First-principles data

Within LDA, rhombohedral Sc$_4$S (space group R-3m, No. 166) (2 GPa) is found to have a density of electronic states g(E) within roughly 0.2 eV on either side of the Fermi level of 1.283 states/eV per atom. Au3PS4 (space group P-43m) was studied in r2SCAN-L, where its density of electronic states g(E) within roughly 0.2 eV on either side of the Fermi level equals 0.100 states/eV per atom. Within HSE06, tetragonal Cd$_3$ZnBa (space group I4mm, No. 107) is found to have a density of electronic states g(E) within roughly 0.2 eV on either side of the Fermi level of 0.604 states/eV per atom. tetragonal CoFeS$_2$ (space group P-4m2, No. 115) was studied in rev-vdW-DF2, where its density of electronic states g(E) within roughly 0.2 eV on either side of the Fermi level equals 0.425 states/eV per atom and its mean Fermi speed equals 3.766 10⁵ m/s. tetragonal CrO (chromium monoxide) (space group P4$_2$/mmc, No. 131) was studied in r²SCAN (remark: not the ground state), where its density of electronic states g(E) within roughly 0.2 eV on either side of the Fermi level equals 0.267 states/eV per atom, its mean Fermi speed equals 4.964 10⁵ m/s, its degree of spin polarisation around E$_F$ equals -32.52 % and its maximum site-projected spin moment equals 2.806 Bohr magnetons. Within r²SCAN, rhombohedral CuIr$_2$Ba (space group R3m, No. 160) is found to have a density of electronic states g(E) within roughly 0.2 eV on either side of the Fermi level of 1.022 states/eV per atom and a mean Fermi speed of 2.479 10⁵ m/s. Within GGA-PBEsol, ZrAuCu4 (space group F-43m) (-1.6% biaxial strain in the (111) plane) is found to have a density of electronic states g(E) within roughly 0.2 eV on either side of the Fermi level of 0.556 states/eV per atom, an energy relative to the unstrained structure of 7.139 meV/atom and a mean in-plane stress (negative in compression) of -5.325 GPa. Within LDA, MoZn2Al (space group P4/mmm) (+4.5% shear strain between [100] and [001]) is found to have a density of electronic states g(E) within roughly 0.2 eV on either side of the Fermi level of 0.645 states/eV per atom, a mean Fermi speed of 3.369 10⁵ m/s, an energy relative to the unstrained structure of 9.541 meV/atom and a shear stress of 4.929 GPa. AlB2-type hafnium diboride (space group P6/mmm, No. 191) (uniaxially strained by +3% along [11-20]) was studied in MN12-SX, where its density of electronic states g(E) within roughly 0.2 eV on either side of the Fermi level equals 0.087 states/eV per atom. orthorhombic PtRh$_5$ (space group Cmmm, No. 65) was studied in r²SCAN, where its density of electronic states g(E) within roughly 0.2 eV on either side of the Fermi level equals 1.399 states/eV per atom. Within r2SCAN+rVV10+SOC, IrAg2CuAl4 (space group P3m1) (-1.6% uniaxial strain along [11-20]) is found to have a density of electronic states g(E) within roughly 0.2 eV on either side of the Fermi level of 0.220 states/eV per atom. BaZn4Ge2Si (space group P4/mmm) was studied in PBEsol+D3(BJ), where its density of electronic states g(E) within roughly 0.2 eV on either side of the Fermi level equals 0.242 states/eV per atom. hexagonal SnNi (space group P6$_3$/mmc, No. 194) (uniaxially strained by +1.5% along [0001]) was studied in r²SCAN, where its density of electronic states g(E) within roughly 0.2 eV on either side of the Fermi level equals 0.507 states/eV per atom, its mean Fermi speed equals 7.188 10⁵ m/s, its energy relative to the unstrained structure equals 1.545 meV/atom and its uniaxial stress (tension positive) equals 1.987 GPa. Within HSE12, rhombohedral ordered TaGe$_{0.75}$Sn$_{0.25}$ (space group R3m, No. 160) is found to have a density of electronic states g(E) within roughly 0.2 eV on either side of the Fermi level of 0.505 states/eV per atom. Within HSE12+SOC, hexagonal CuTiGe (space group P-62m, No. 189) (using the TiPdGe cell parameters) is found to have a density of electronic states g(E) within roughly 0.2 eV on either side of the Fermi level of 0.570 states/eV per atom. hexagonal Sc$_2$SbBi (space group P6$_3$/mmc, No. 194) ((0001) in-plane biaxial strain of +1.5%) was studied in r²SCAN, where its density of electronic states g(E) within roughly 0.2 eV on either side of the Fermi level equals 0.186 states/eV per atom, its energy relative to the unstrained structure equals 3.886 meV/atom and its mean in-plane stress (negative in compression) equals 1.550 GPa. tetragonal ZnCu$_2$Au (space group I-4m2, No. 119) was studied in optB86b-vdW, where its density of electronic states g(E) within roughly 0.2 eV on either side of the Fermi level equals 0.293 states/eV per atom and its mean Fermi speed equals 11.29 10⁵ m/s. Within rVV10, Hf2WTiSi4 (space group Pmm2) is found to have a density of electronic states g(E) within roughly 0.2 eV on either side of the Fermi level of 0.605 states/eV per atom. Within HISS, Pt2Mo-type Ni$_2$Mo is found to have a density of electronic states g(E) within roughly 0.2 eV on either side of the Fermi level of 0.430 states/eV per atom and a mean Fermi speed of 6.297 10⁵ m/s. orthorhombic Ni$_2$AuSr$_2$ (space group Immm, No. 71) was studied in HSE06, where its density of electronic states g(E) within roughly 0.2 eV on either side of the Fermi level equals 0.339 states/eV per atom. Within WC, cubic InNi$_3$ (space group Pm-3m, No. 221) is found to have a density of electronic states g(E) within roughly 0.2 eV on either side of the Fermi level of 1.028 states/eV per atom, a mean Fermi speed of 2.313 10⁵ m/s, a degree of spin polarisation around E$_F$ of -47.40 % and a maximum site-projected spin moment of 0.254 Bohr magnetons. Within WC, cubic In$_2$Ni (space group Fm-3m, No. 225) is found to have a density of electronic states g(E) within roughly 0.2 eV on either side of the Fermi level of 0.453 states/eV per atom and a mean Fermi speed of 9.457 10⁵ m/s. Within r²SCAN, tetragonal WZn$_2$CdAs$_4$ (space group I-42m, No. 121) is found to have a density of electronic states g(E) within roughly 0.2 eV on either side of the Fermi level of 0.140 states/eV per atom. Within HSE06, trigonal MoTaSiC$_3$ (space group P3m1, No. 156) is found to have a density of electronic states g(E) within roughly 0.2 eV on either side of the Fermi level of 0.311 states/eV per atom. tetragonal InCu$_2$Pt (space group I-4m2, No. 119) was studied in LDA, where its density of electronic states g(E) within roughly 0.2 eV on either side of the Fermi level equals 0.317 states/eV per atom and its mean Fermi speed equals 8.628 10⁵ m/s. Mn2FeSn (space group P4/mmm) was studied in LDA, where its density of electronic states g(E) within roughly 0.2 eV on either side of the Fermi level equals 0.827 states/eV per atom, its mean Fermi speed equals 2.286 10⁵ m/s, its degree of spin polarisation around E$_F$ equals 17.05 % and its maximum site-projected spin moment equals 1.998 Bohr magnetons. tetragonal CuPdPtHf (space group I-4m2, No. 119) (+2.4% biaxial strain in (001), no Poisson relaxation) was studied in r²SCAN, where its density of electronic states g(E) within roughly 0.2 eV on either side of the Fermi level equals 0.370 states/eV per atom, its mean Fermi speed equals 5.588 10⁵ m/s, its energy relative to the unstrained structure equals 21.88 meV/atom and its mean in-plane stress (negative in compression) equals 8.903 GPa. Within r²SCAN, In3B2AsSb4 (space group R3m) is found to have a density of electronic states g(E) within roughly 0.2 eV on either side of the Fermi level of 0.091 states/eV per atom. Within OFR2, tetragonal PtBaGe$_3$ (space group I4mm, No. 107) is found to have a density of electronic states g(E) within roughly 0.2 eV on either side of the Fermi level of 0.354 states/eV per atom. Within WC, half-Heusler NiVSb (2.5 GPa) is found to have a density of electronic states g(E) within roughly 0.2 eV on either side of the Fermi level of 1.017 states/eV per atom, a mean Fermi speed of 1.139 10⁵ m/s, a degree of spin polarisation around E$_F$ of 88.36 % and a maximum site-projected spin moment of 1.653 Bohr magnetons. Within LDA, tetragonal GaRh$_2$LaGe (space group I4mm, No. 107) is found to have a density of electronic states g(E) within roughly 0.2 eV on either side of the Fermi level of 0.494 states/eV per atom. hexagonal InY$_2$ (space group P6$_3$/mmc, No. 194) was studied in r2SCAN+SOC, where its density of electronic states g(E) within roughly 0.2 eV on either side of the Fermi level equals 1.286 states/eV per atom.